Simulation summary

Calculations on In2Ga2AlAs5 (Cm) with MACE-MPA-0 (machine-learned potential) yield an arithmetic mean of the Voigt and Reuss shear moduli of 25.71 GPa, an E_VRH of 67.29 GPa, a highest Γ-point phonon frequency of the simulation cell of 327.3 cm^-1, an isotropic Poisson ratio (VRH) of 0.309, an empirically estimated Vickers hardness of 3.882 GPa and a polycrystalline P-wave velocity of 4.337 km s⁻¹.